Simulation summary

Within DFT-r2SCAN, a defect pair of a lanthanum dopant on a strontium site and a vacant oxygen site (La_Sr–Va_O) in tetragonal SrTiO3 (I4/mcm) (charge state +3, at the O site coordinated by 2 Ti (1.96 Å) and 4 Sr (2.67–2.85 Å)) (remark: such values missed their lab check, which had only other elements) is found to have an initial-state chemical shift of the Ti 2p binding energy with respect to the defect-free host, averaged over 2 atoms located 2.5 Å from the center of the defect of -0.37 eV, a Sr 3d binding energy shift relative to defect-free bulk in the initial-state approximation (single atom 3.1 Å from the defect centre) of -0.30 eV, a Sr 3d binding energy shift relative to defect-free bulk in the initial-state approximation (single atom 3.2 Å from the defect centre) of -0.26 eV and a Sr 3d binding energy shift relative to defect-free bulk in the initial-state approximation (single atom 5.0 Å from the defect centre) of 0.05 eV.